Calculated properties

formula; symmetry; case; functional; remark; computed energy gap [eV]
ordered SnSe0.5Te0.5; -; sheet; HSE06@PBE; doubtful: the k-points may have missed a band edge, or a crossing of bands; 1.16
orthorhombic SnZnCdO4; Pmma, no. 51; (001) biaxial strain, ε = -1.6%; vdW-DF-cx; -; 0.30
rhombohedral WSiC2; R3m, no. 160; -; MS2; -; 0.00
tetragonal SnZnO2; P4mm, no. 99; at 2 gigapascals; PBE+D3(BJ); -; 1.12